Si6C (space group No. 119), Ge-on-Si substitution (site 4 of 7), doped with 4.17% germanium by TASK => near-Fermi-level density of states (DOS, window half-width ≈ 0.4 eV) 0.020 states/eV per atom
Mn2CoAl3 (space group No. 123) by DFT (r2SCAN) => near-Fermi-level density of states (DOS, window half-width ≈ 0.4 eV) 0.433 states/eV per atom, spin polarisation in the vicinity of the Fermi level -30.30 %, maximum spin magnetic moment on a single atom 2.894 Bohr magnetons
Y3Co2Al9 (space group No. 71), neutral interstitial C, supercell size: 28 atoms by rev-vdW-DF2 => near-Fermi-level density of states (DOS, window half-width ≈ 0.4 eV) 0.361 states/eV per atom
Ti2Rh9Cu (space group No. 123) by optPBE-vdW => near-Fermi-level density of states (DOS, window half-width ≈ 0.4 eV) 0.944 states/eV per atom
IrO2 (space group Pa-3), Cd substituting for Ir, 25% Cd by DFT (PBEsol) => near-Fermi-level density of states (DOS, window half-width ≈ 0.4 eV) 0.572 states/eV per atom
FeCoNi2 (space group P-3m1), neutral Fe vacancy, 36-atom cell by DFT (PBEsol) => near-Fermi-level density of states (DOS, window half-width ≈ 0.4 eV) 1.112 states/eV per atom, spin polarisation in the vicinity of the Fermi level -54.91 %, net spin magnetization integrated over the cell 47.14 Bohr magnetons, maximum spin magnetic moment on a single atom 2.564 Bohr magnetons
Hf2VTe6 (space group P-1) by hybrid DFT (HSE06) => near-Fermi-level density of states (DOS, window half-width ≈ 0.4 eV) 0.212 states/eV per atom, spin polarisation in the vicinity of the Fermi level 16.13 %, maximum spin magnetic moment on a single atom 2.042 Bohr magnetons
2H-NbS2, P-on-S substitution, doped with 2.78% phosphorus by TM (remark: doubtful: the cells may differ in a second way, such as a distortion that only some of them made, so their differences needn't come from the stated change) => near-Fermi-level density of states (DOS, window half-width ≈ 0.4 eV) 0.585 states/eV per atom
Co2AgAl2 (space group No. 160), Ga-on-Al substitution (next to 3 Ag, 6 Al and 3 Co), 1/14 substitution by DFT (PBEsol) => near-Fermi-level density of states (DOS, window half-width ≈ 0.4 eV) 0.856 states/eV per atom, spin polarisation in the vicinity of the Fermi level -38.17 %, net spin magnetization integrated over the cell 10.84 Bohr magnetons, maximum spin magnetic moment on a single atom 1.109 Bohr magnetons
Au3Ag7Zn (space group No. 143), neutral Zn-on-Ag antisite defect (next to 9 Ag and 3 Au), supercell size: 33 atoms by r²SCAN+SOC (remark: doubtful) => near-Fermi-level density of states (DOS, window half-width ≈ 0.4 eV) 0.253 states/eV per atom
Zr3AlC2 MAX phase, N-on-C substitution, 1/16 substitution by DFT (r2SCAN) => near-Fermi-level density of states (DOS, window half-width ≈ 0.4 eV) 0.265 states/eV per atom
Nb4SiC2 (space group No. 63), In-on-Si substitution, 1/6 substitution by BEEF-vdW => near-Fermi-level density of states (DOS, window half-width ≈ 0.4 eV) 0.426 states/eV per atom